DFT results

We ran DFT-r2SCAN on Pd$_6$BeSb$_2$ (space group P-62m) and found that its density is 10.47 g/cm³, its energy above competing phases is 7 meV/atom, its cohesive energy is 4.19 eV/atom and its states at Fermi level is 0.26 per eV per atom.

When Sc$_3$Pt$_4$In (space group Pmma) is calculated with DFT-r2SCAN, the density is 12.10 g/cm³, the energy above competing phases is 17 meV/atom, the cohesive energy is 5.81 eV/atom and the states at Fermi level is 0.45 per eV per atom.

We ran DFT-r2SCAN on La$_3$AlO (space group Pm-3m) and found that its density is 5.98 g/cm³, its energy above competing phases is -31 meV/atom, its cohesive energy is 5.10 eV/atom and its states at Fermi level is 0.48 per eV per atom.

When Sc$_5$SbSe$_4$ (space group Immm) is calculated with r2SCAN+rVV10, the density is 5.20 g/cm³, the energy above competing phases is 44 meV/atom, the cohesive energy is 5.15 eV/atom and the states at Fermi level is 0.56 per eV per atom.